Calculated properties

## GaPdPt2Sc4 in R-3m, rhombohedral
SevenNet-0 (machine-learned potential) results
cell volume per atom: 18.4 A^3/atom